Calculated properties

orthorhombic perovskite rubidium niobate, neutral V_Rb, 30-atom cell / r²SCAN / total spin magnetic moment of the cell: 0.999 μ_B / maximum site-projected spin moment: 0.108 μ_B